SCAN+rVV10 predicts that CaSrNCl (11-20) (No. 160) (3.7 Å film) has a conduction band minimum below the vacuum level of 1.48 eV. PBEsol predicts that GdFeO3-type RhBiO₃ (001) (10.6 Å film) (remark: doubtful: the cells may differ in a second way, such as a distortion that only some of them made, so their differences needn't come from the stated change) has a conduction band minimum below the vacuum level of 4.42 eV. PBEsol+D4 predicts that a (001) thin film of Ca₂CdO₃ (calcium cadmium oxide) (about 10 Å thick ({110} on the underlying cubic axes)) has a conduction band minimum below the vacuum level of 1.94 eV. r2SCAN predicts that silver aluminium diselenide (101) (No. 84) (4.3 Å film) has a conduction band minimum below the vacuum level of 3.30 eV. HSE06 predicts that the (11-20) surface of LiVSe2 (R3m) (13.4 Å film) has a conduction band minimum below the vacuum level of 4.13 eV. LDA+U predicts that Pb₂UTeO₈ (001) (No. 14) (4.0 Å film) has a conduction band minimum below the vacuum level of 3.61 eV. HISS gives a (010) thin film of IrAsTe (about 12 Å thick, with S for the outermost Te) a conduction band minimum below the vacuum level of 4.41 eV. r2SCAN gives K₅H₃F₂ (010) (No. 12) (5.8 Å film) a conduction band minimum below the vacuum level of 0.47 eV. rVV10 gives a 2D sheet of lanthanum(III) iodide (No. 63) (2 layers) a conduction band minimum below the vacuum level of 4.13 eV. HSE06 predicts that Sc₄GeTe₄ (110) (No. 12) (3.8 Å film) has a conduction band minimum below the vacuum level of 3.97 eV. r2SCAN predicts that the (010) surface of ScInZnSe3 (P21/m) (5.8 Å film) has a conduction band minimum below the vacuum level of 3.51 eV. mBEEF gives the (110) facet of GaAl₂P₃ (gallium aluminum phosphide) (No. 20) (5.2 Å film) a conduction band minimum below the vacuum level of 4.13 eV. PBEsol predicts that the (101) facet of MgGa₂Te₄ (magnesium gallium telluride) (No. 121) (16.1 Å film) has a conduction band minimum below the vacuum level of 4.31 eV. r2SCAN predicts that the (100) surface of AgPbSeF (P4/nmm) (6.1 Å film) has a conduction band minimum below the vacuum level of 3.71 eV. HSE12s gives Mg₃S₂Se (100) (No. 71) (3.7 Å film) a conduction band minimum below the vacuum level of 3.15 eV. PBEsol gives the (101) surface of tetragonal scheelite BiVO4 (I41/a) (9.3 Å film) a conduction band minimum below the vacuum level of 3.60 eV. In the lab, CuInS2 (chalcopyrite, I-42d) shows an electron affinity of 4.04 eV. r2SCAN+D4 predicts that copper indium disulfide (11-20) (No. 160) (3.9 Å film) has a conduction band minimum below the vacuum level of 3.83 eV. rVV10 gives a 2D sheet of ordered HfS₁.₅Se₀.₅ (No. 6) (1 layer) a conduction band minimum below the vacuum level of 5.21 eV. PBEsol predicts that Ga₂STe₂ (100) (No. 44) (8.2 Å film) has a conduction band minimum below the vacuum level of 4.11 eV. PBEsol predicts that the (001) facet of ScIrO₄ (scandium iridium oxide) (No. 14) (3.5 Å film) has a conduction band minimum below the vacuum level of 5.63 eV. HSE06 gives ordered Mg₀.₅Cd₀.₅S (010) (No. 26) (21.1 Å film) a conduction band minimum below the vacuum level of 3.76 eV. r2SCAN gives the (010) facet of Rb₄Hg₂O (rubidium mercury oxide) (No. 12) (8.5 Å film) (remark: doubtful: the cells may differ in a second way, such as a distortion that only some of them made, so their differences needn't come from the stated change) a conduction band minimum below the vacuum level of 1.70 eV. HISS gives the (11-20) facet of BeZn₃Se₄ (beryllium zinc selenide) (No. 160) (7.8 Å film) a conduction band minimum below the vacuum level of 3.12 eV. HSE06 gives ZnAcAsO (100) (No. 129) (8.3 Å film) a conduction band minimum below the vacuum level of 2.21 eV. r2SCAN gives the (110) surface of Cs3BP2 (C2/c) (6.6 Å film) a conduction band minimum below the vacuum level of 0.88 eV. LDA predicts that a 2D sheet of hafnium(IV) sulfide (No. 166) (4 layers) has a conduction band minimum below the vacuum level of 5.50 eV. HISS+SOC predicts that the (001) facet of Y₂Sc₅N₇ (yttrium scandium nitride) (No. 12) (14.3 Å film) has a conduction band minimum below the vacuum level of 2.97 eV. r2SCAN predicts that a 2D sheet of Hf₂SnSe₆ (hafnium tin selenide) (No. 12) (1 layer) has a conduction band minimum below the vacuum level of 5.34 eV. r2SCAN gives Sc₂Ge₂Te₅ (010) (No. 8) (8.8 Å film) a conduction band minimum below the vacuum level of 3.87 eV. r2SCAN+D3(BJ) gives CdK₂GeSe₄ (100) (No. 121) (11.9 Å film) a conduction band minimum below the vacuum level of 3.57 eV. HISS predicts that Sr₂AsCl (11-20) (No. 166) (6.7 Å film) has a conduction band minimum below the vacuum level of 2.61 eV. HSE06 gives the (11-20) facet of RbCrVCl₆ (rubidium chromium vanadium chloride) (No. 149) (6.2 Å film) a conduction band minimum below the vacuum level of 4.47 eV.